DFT results

DFT-r2SCAN gives Hf substituting for Nb in monoclinic AlNbO4 (space group C2/m) (1 in 6) a net spin moment of the cell of 1 μB and a largest spin moment on one atom of 0.624 μB.
DFT-r2SCAN predicts that a Sr atom occupying a La lattice site in LaNi2O4 (space group C2/c, No. 15) (substitution level 1/4) has a net spin moment of the cell of 5 μB and a largest spin moment on one atom of 0.702 μB.
SOGGA11 predicts that a Se atom occupying a Br lattice site (next to 1 Mn) in Rb2MnBr4 (space group I4/mmm, No. 139) (substitution level 1/16) has a net spin moment of the cell of 1 μB and a largest spin moment on one atom of 4.419 μB.
DFT-PBEsol gives a Nb atom occupying a Hf lattice site (6-fold site) in Ca4Hf4O11 (space group Pm, No. 6) (substitution level 1/8) (remark: doubtful: the moment doesn't fit the electron count, so bands are partly filled on this k-mesh) a net spin moment of the cell of 0.555 μB and a largest spin moment on one atom of 0.245 μB.
PBE0 gives the neutral O vacancy in Ra2IrNiO6 (space group Fm-3m, No. 225) (periodic cell with 30 atoms) a net spin moment of the cell of 13 μB and a largest spin moment on one atom of 1.768 μB.
DFT-PBEsol gives Cd substituting for Fe in La2FeAlO6 (space group I4/m) (1 in 4) (remark: not the ground state) a net spin moment of the cell of 14 μB and a largest spin moment on one atom of 3.788 μB.
TM gives a neutral Sb-on-In antisite (site 4 of 4) in In4Ga3As6Sb (space group R3m) (42-atom cell) (remark: doubtful) a net spin moment of the cell of 0.250 μB and a largest spin moment on one atom of 0.041 μB.
DFT-PBEsol predicts that a Co atom occupying an Au lattice site in Ba5Au2O8 (space group I4/mmm, No. 139) (substitution level 1/4) has a net spin moment of the cell of 2 μB and a largest spin moment on one atom of 1.522 μB.
DFT-PBEsol gives a Pb atom occupying an In lattice site in HInO2 (space group P213, No. 198) (substitution level 1/8) (remark: doubtful: the cell isn't fully relaxed) a net spin moment of the cell of 0.531 μB and a largest spin moment on one atom of 0.100 μB.
DFT-r2SCAN gives the neutral Cu vacancy in LaNi4Cu (space group P-6m2, No. 187) (periodic cell with 36 atoms) (remark: doubtful: two programs disagree under PBEsol) a net spin moment of the cell of 6.521 μB.
mBEEF gives a Rb atom occupying a Ba lattice site in Ba2ZnSi2O7 (space group C2/c, No. 15) (25% Rb-doped) a net spin moment of the cell of 1 μB and a largest spin moment on one atom of 0.167 μB.
DD-RSH-CAM gives the neutral F interstitial in GaAl4N5 (space group Cm, No. 8) (periodic cell with 50 atoms) (remark: doubtful) a net spin moment of the cell of 1 μB.
r²SCAN+D3(BJ) predicts that a neutral H interstitial in CoC4N2H8O4 (space group C2/m) (38-atom cell) has a net spin moment of the cell of 5 μB and a largest spin moment on one atom of 2.569 μB.
r²SCAN+rVV10 predicts that a Mo atom occupying a Mg lattice site in ilmenite-type magnesium metagermanate (substitution level 1/8) has a net spin moment of the cell of 2.074 μB.
HSEsol gives a Mn atom occupying a Ti lattice site (3-fold site) in Hf2Ti3N4 (space group P-3m1, No. 164) (substitution level 1/12) (remark: doubtful) a net spin moment of the cell of 1.919 μB.
PBEsol+SOC gives a Ni atom occupying an Al lattice site in Al2O3 (alumina) (space group Pbcn, No. 60) (substitution level 1/16) a net spin moment of the cell of 1 μB, a largest spin moment on one atom of 0.706 μB and a largest orbital moment on one atom, in size of 0.076 μB.
MS0 gives Cl substituting for Br in FrMnBr3 (space group P63/mmc) (1 in 18) (remark: not the ground state) a net spin moment of the cell of 30 μB and a largest spin moment on one atom of 4.534 μB.
DFT-HSE06 predicts that a Si atom occupying an As lattice site in BiAsSe3 (space group R3m, No. 160) (substitution level 1/7) has a net spin moment of the cell of 1 μB and a largest spin moment on one atom of 0.258 μB.
OFR2 gives a Cu atom occupying a Zn lattice site in orthorhombic zinc silicon nitride (space group Pna21, No. 33) (substitution level 1/8) a net spin moment of the cell of 1 μB and a largest spin moment on one atom of 0.501 μB.
DFT-r2SCAN gives a Pb atom occupying a Li lattice site in Na2Li2RuO4 (space group C2/m, No. 12) (substitution level 1/6) (remark: not the ground state) a net spin moment of the cell of 5 μB and a largest spin moment on one atom of 1.246 μB.
r²SCAN+D4 gives an As atom occupying a Se lattice site in AuGaSe2 (space group P42/m, No. 84) (substitution level 1/16) (remark: doubtful: it relaxed to a cell whose proportions differ from the given one's by over 8%) a net spin moment of the cell of 1 μB and a largest spin moment on one atom of 0.302 μB.
DFT-r2SCAN predicts that In substituting for Cd (site 2 of 2) in CdZn2S3 (space group Cm) (1 in 6) (remark: doubtful: the moment doesn't fit the electron count, so bands are partly filled on this k-mesh) has a net spin moment of the cell of 0.750 μB and a largest spin moment on one atom of 0.179 μB.
HSE06+D3(BJ) predicts that a Ta atom occupying a vanadium lattice site (site 1 of 2) in ZrV2SnSe8 (space group P2/m, No. 10) (substitution level 1/4) has a net spin moment of the cell of 4.049 μB and a largest spin moment on one atom of 1.938 μB.
DFT-HSE06 gives a neutral Zn vacancy in MgZn3Se4 (space group P-43m) (32-atom cell) (remark: doubtful) a net spin moment of the cell of 0.250 μB and a largest spin moment on one atom of 0.034 μB.
EV93 gives the neutral Al vacancy (site 1 of 4) in GaAl4B3N8 (space group Cm, No. 8) (periodic cell with 32 atoms) (remark: doubtful: the cell, or its vacuum, may be too small for this result) a net spin moment of the cell of 0.997 μB and a largest spin moment on one atom of 0.493 μB.
r²SCAN+D3(BJ)-ATM predicts that the neutral Cs vacancy in Cs2TeI4 (space group I4/mmm, No. 139) (periodic cell with 28 atoms) has a net spin moment of the cell of 1 μB and a largest spin moment on one atom of 0.111 μB.
DFT-r2SCAN gives the neutral Zn vacancy in AcZn2PN4 (space group I-42m, No. 121) (periodic cell with 32 atoms) (remark: doubtful: the moment doesn't fit the electron count, so bands are partly filled on this k-mesh) a net spin moment of the cell of 0.868 μB and a largest spin moment on one atom of 0.050 μB.
DFT-r2SCAN gives Re substituting for Sb (next to 6 Se) in Sb2Se2Te (space group R3m) (1 in 14) a net spin moment of the cell of 2 μB and a largest spin moment on one atom of 1.283 μB.
WC predicts that a Cl atom occupying a C lattice site in Al4CO4 (aluminum tetraoxycarbide) (space group Cmc21, No. 36) (substitution level 1/4) has a net spin moment of the cell of 1 μB and a largest spin moment on one atom of 0.252 μB.
rVV10 gives Se substituting for V (4-fold site) in β-V2O5 (space group P21/m) (1 in 8) a net spin moment of the cell of 1 μB and a largest spin moment on one atom of 0.126 μB.
HSEsol gives Zn substituting for V in MgV2O4 (space group I41/amd) (1 in 8) a net spin moment of the cell of 1 μB and a largest spin moment on one atom of 1.832 μB.
DFT-PBEsol gives a Mn atom occupying a Mg lattice site in CaMgGa2 (space group Fm-3m, No. 225) (substitution level 1/8) (remark: doubtful: the moment doesn't fit the electron count, so bands are partly filled on this k-mesh) a net spin moment of the cell of 3.519 μB and a largest spin moment on one atom of 3.634 μB.